First-principles data

Q: What does GGA-PBEsol give for fergusonite LuNbO4 [C2/c]?
A: The enthalpy of formation is -3.2 eV/atom.